Within DFT-LDA, GaAlSc4N2 in P-6m2 is found to have a density of states within about 0.2 eV of the Fermi level of 0.564 states/eV per atom. WAu3 in P4/nmm was studied in DFT (r2SCAN), where its density of states within about 0.2 eV of the Fermi level equals 0.498 states/eV per atom. Within rev-vdW-DF2, AlAg6In in P4/mmm is found to have a density of states within about 0.2 eV of the Fermi level of 0.293 states/eV per atom. Within r²SCAN+rVV10, MnP-type nickel germanide (under uniaxial strain of +2% in the [001] direction) is found to have a density of states within about 0.2 eV of the Fermi level of 0.319 states/eV per atom, an energy relative to the unstrained cell of 1.978 meV/atom and a uniaxial stress, positive in tension of 2.303 GPa. Within DFT-LDA, Mo3NbC2N2 in P-3m1 is found to have a density of states within about 0.2 eV of the Fermi level of 0.276 states/eV per atom. Within AM05, Ag3AsSe4 in P-43m (remark: doubtful) is found to have a density of states within about 0.2 eV of the Fermi level of 0.537 states/eV per atom. Pt2Ru in P-3m1 was studied in DFT (PBEsol), where its density of states within about 0.2 eV of the Fermi level equals 1.252 states/eV per atom, its mean Fermi velocity equals 4.160 10⁵ m/s, its shear modulus (Hill average) equals 122.8 GPa, its Young's modulus (Hill average) equals 324.9 GPa, its elastic constant C11 equals 487.8 GPa and its elastic constant C12 equals 235.1 GPa. Within SOGGA11, AlCuAgIr in F-43m (in the unit cell of IrPdCuAl) is found to have a density of states within about 0.2 eV of the Fermi level of 0.348 states/eV per atom and a mean Fermi velocity of 7.596 10⁵ m/s.